When an In atom (neighbours O at 2.11, 2.11, 2.22, 2.23 and 2.26 Å; nearest metal Ga at 2.95 Å; 2.41 Å from the defect) at an O vacancy (charge +1; the missing O was bonded to 2 In and 1 Ga; nearest metals Ga at 1.8 Å, In at 2.4 Å, In at 3.0 Å, Zn at 3.1 Å and In at 3.4 Å) in amorphous InGaZnO4 of low density (5.53 g/cm³) is calculated with HSE06 on r2SCAN geometries (remark: a learned potential made the glass; it may ionize in a larger cell; this form is never the stable one in HSE06), the s-orbital spin population in the atom's PAW sphere is 0.008 electrons, the p-orbital spin population in the atom's PAW sphere is 0.003 electrons and the d spin density integrated over the atom's PAW sphere is 0.002 electrons.

We ran HSE06 on r2SCAN geometries on an In atom (neighbours O at 2.07, 2.08, 2.14 and 2.15 Å; nearest metal In at 3.00 Å; 2.8 Å from the defect) at an O vacancy holding one H (charge 0; as H on metal; the missing O was bonded to 3 In and 1 Zn; nearest metals Zn at 1.9 Å, In at 2.2 Å, In at 2.8 Å, In at 3.4 Å and Zn at 3.8 Å) in amorphous In-Ga-Zn oxide (In:Ga:Zn = 1:1:2) (remark: a learned potential made the glass; this form is never the stable one in HSE06) and found that its s-orbital spin population in the atom's PAW sphere is 0.011 electrons, its p-orbital spin population in the atom's PAW sphere is 0.022 electrons and its d spin density integrated over the atom's PAW sphere is 0.010 electrons.

We ran LAK on r2SCAN geometries on a Ga atom (neighbours O at 1.85, 1.87 and 1.87 Å; H at 1.61 Å; nearest metal Ga at 2.79 Å; 1.61 Å from the defect) at an O vacancy holding one H (charge 0; as H on metal; the missing O was bonded to 2 Ga and 1 Zn; nearest metals Ga at 1.6 Å, Ga at 1.8 Å, Zn at 2.2 Å, Ga at 2.9 Å and Ga at 3.1 Å) in a-GaZnO (Ga:Zn = 5:1) (remark: a learned potential made the glass; it may ionize in a larger cell; this form is never the stable one in HSE06) and found that its s-orbital spin population in the atom's PAW sphere is -0.012 electrons, its p-orbital spin population in the atom's PAW sphere is 0.003 electrons and its d spin density integrated over the atom's PAW sphere is 0.020 electrons.

We ran r2SCAN on a Ga atom (neighbours O at 1.79, 1.83 and 1.89 Å; H at 1.65 Å; nearest metal Ga at 3.17 Å; 1.65 Å from the defect) at an O vacancy holding one H (charge 0; as H on metal; the missing O was bonded to 2 Ga and 1 Zn; nearest metals Ga at 1.7 Å, Ga at 2.0 Å, Zn at 2.2 Å, Ga at 3.3 Å and Ga at 3.3 Å) in amorphous In-Ga-Zn-O (In:Ga:Zn = 1:4:1) (remark: a learned potential made the glass; it may ionize in a larger cell; this form is never the stable one in HSE06) and found that its s-orbital spin population in the atom's PAW sphere is 0.036 electrons, its p-orbital spin population in the atom's PAW sphere is 0.052 electrons and its d spin density integrated over the atom's PAW sphere is 0.008 electrons.